[r²SCAN] As substituting for Si at the Σ11 (113)[1-10] symmetric tilt grain boundary in fluorite NiSi2, most stable site, one solute atom per 0.72 nm²: minimum As-Ni distance from the solute = 2.34 Å, minimum As-Si distance from the solute = 2.37 Å, atoms-in-molecules (AIM) charge of the As solute atom = -0.39 e, Voronoi volume VV of solute As = 16.5 Å^3